Calculated properties

| Crystal | Symmetry | Method | Remark | Pugh's ductility index (B/G) | vl [km/s] | S-wave velocity VS [km/s] | Mean sound velocity vm [km/s] | TD [K] | κL,min [W/m-K] |
|---|---|---|---|---|---|---|---|---|---|
| CaMg9Ag3 | C2/m, No. 12 | r2SCAN | metallic, and in good metals electrons carry most of the heat | 2.15 | 4.76 | 2.55 | 2.85 | 304 | 0.71 |
| C6H6CdCl2N4 | P21/c | r2SCAN+rVV10 | - | 3.37 | 3.39 | 1.56 | 1.76 | 230 | 0.70 |